Computed values

Within HSE06, an added F atom (bonded to 1 Si at 1.58 Å; 2.1 Å into the amorphous SiO2 from the interface) at an O vacancy with added F (charge +1; 2.1 Å into the amorphous SiO2 from the interface) in a stack of amorphous SiO2 on amorphous InGaZnO4 (remark: one small model of the interface; includes a wider rearrangement of the stack; atoms move off their sites) is found to have a ground-state intrinsic atomic orbital charge q_IAO of F of -0.53 e.
An added F atom (bonded to 1 In at 2.11 Å; 2.6 Å into the amorphous In3GaZn2O8 from the interface) at an O vacancy with added F (charge +1; 2.6 Å into the amorphous In3GaZn2O8 from the interface) in a stack of amorphous In3GaZn2O8 capped with amorphous Al2O3 was studied in HSE06 (remark: one small model of the interface), where its ground-state intrinsic atomic orbital charge q_IAO of F equals -0.54 e.
Within HSE06, an added F atom (bonded to 1 C at 1.43 Å; 0.6 Å into the amorphous SiO2 from the interface at the C face (000-1) of 4H-SiC) at a C dangling bond (backed by three Si) with added F (charge -2; 0.1 Å into the 4H-SiC from the interface at the C face (000-1) of 4H-SiC) in a stack of SiO2 on the {0001} faces of 4H-SiC (structural model 3) (remark: one small model of the interface) is found to have a ground-state intrinsic atomic orbital charge q_IAO of F of -0.32 e.